First-principles data

BaSrHg10 [P6/mmm, no. 191] by PET-OMAD-S (machine-learned potential) -> wavenumber of the lowest-lying optical phonon at the Brillouin zone centre (negative if imaginary) -27.35 1/cm
NbP [I41md], +3% uniaxial strain along [001], other dimensions held by DFT (PBEsol) -> wavenumber of the lowest-lying optical phonon at the Brillouin zone centre (negative if imaginary) 177.6 1/cm
Mg4SSe2Te [Pm] by DFT (PBEsol) -> wavenumber of the lowest-lying optical phonon at the Brillouin zone centre (negative if imaginary) 45.74 1/cm, direction-averaged optical dielectric constant 4.929
CuAu-ordered Ga2AsSb by DFT (PBEsol) -> wavenumber of the lowest-lying optical phonon at the Brillouin zone centre (negative if imaginary) 56.73 1/cm
SrTiO3 [P4mm, no. 99], ε_biax = -0.8% in the (001) plane by DFT (PBEsol) -> wavenumber of the lowest-lying optical phonon at the Brillouin zone centre (negative if imaginary) 100.3 1/cm
SnWO5 [I4mm] by MACE-MPA-0 (machine-learned potential) -> wavenumber of the lowest-lying optical phonon at the Brillouin zone centre (negative if imaginary) -154.2 1/cm
BiScSe2Te [R3m, no. 160] by DFT (LDA) -> wavenumber of the lowest-lying optical phonon at the Brillouin zone centre (negative if imaginary) 52.68 1/cm
NbReS4, sheet by DFT (PBEsol) -> wavenumber of the lowest-lying optical phonon at the Brillouin zone centre (negative if imaginary) 145.2 1/cm
LiSbTe2 [R-3m, no. 166] by DFT (LDA) -> wavenumber of the lowest-lying optical phonon at the Brillouin zone centre (negative if imaginary) 70.21 1/cm
Ge2C [P-3m1] by PET-OMAD-S (machine-learned potential) -> wavenumber of the lowest-lying optical phonon at the Brillouin zone centre (negative if imaginary) 80.98 1/cm
ScTlS2 [P63/mmc], +1.2% biaxial strain in the (10-10) plane by DFT (PBE) -> wavenumber of the lowest-lying optical phonon at the Brillouin zone centre (negative if imaginary) 29.12 1/cm, direction-averaged optical dielectric constant 8.580, zero-frequency electronic refractive index (directional average) 2.929
NaKH2O2 [Pm, no. 6] by SevenNet-l3i5 (machine-learned potential) -> wavenumber of the lowest-lying optical phonon at the Brillouin zone centre (negative if imaginary) -64.30 1/cm